DFT results

Task: estimate the r2SCAN+rVV10 result for pseudomorphic Pt on clean cubic TaN(100) (remark: this method missed its lab check on wetting; depends on the slab's thickness, as the crystal is unstable; includes a change of the substrate itself; a soft, vacancy-free slab, unlike the real crystal).
Answer: wetting energy per atom for monolayer 1 (relative to unstrained bulk metal, negative if wetting is favorable) -0.04 eV, per-atom energy of added monolayer 2 with the unstrained bulk metal as zero 0.52 eV and Δγ = (E<sub>ML</sub>/sub − E<sub>sub</sub> − N E<sub>bulk</sub>)/A -0.07 J m⁻²